We ran RPBE on r2SCAN+rVV10 geometries on a shorted capacitor of wurtzite Al0.67Sc0.33N (0001) between Ti-ended TiN(111) electrodes (8 cation planes thick, ordered alloy with zigzag chains of the rarer cation, rock-salt TiN strained to fit the film, single domain, with Mg in place of all the outermost cations at its top interface, polarized away from the top interface) (remark: not checked against measurements; the electrode is strained by up to 5.6%) and found that its shift of the top interface's electron barrier from the stoichiometric interface's is 0.80 eV. When a short-circuited Mo(110)/ZrO₂(001)/Mo(110) capacitor with a polar Pca2_1 film (8 cation planes thick, bcc Mo strained to fit the film, abrupt single-domain model, polarization counted from cubic fluorite, with 1 O added for each outermost cation at its top interface, polarized away from the top interface) is calculated with LDA on r2SCAN+rVV10 geometries (remark: not checked against measurements), the shift of the top interface's electron barrier from the stoichiometric interface's is 0.21 eV. When a short-circuited Mo(110)/Hf₀.₅Zr₀.₅O₂(001)/Mo(110) capacitor with a polar Pca2_1 film (8 cation planes thick, ordered alloy, bcc Mo strained to fit the film, abrupt single-domain model, polarization counted from cubic fluorite, with Zr in place of all the outermost cations at its top interface, polarized away from the top interface) is calculated with RPBE on r2SCAN+rVV10 geometries (remark: not checked against measurements), the shift of the top interface's electron barrier from the stoichiometric interface's is 0.23 eV. We ran RPBE on r2SCAN+rVV10 geometries on a shorted capacitor of polar (Pca21) Hf0.5Zr0.5O2 (111) between Ru(0001) electrodes (6 cation planes thick, ordered alloy, hcp Ru strained to fit the film, abrupt single-domain model, polarization counted from cubic fluorite, with In in place of all the outermost cations and 1/2 O removed for each outermost cation at its top interface, polarized away from the top interface) (remark: not checked against measurements) and found that its shift of the top interface's electron barrier from the stoichiometric interface's is 0.82 eV.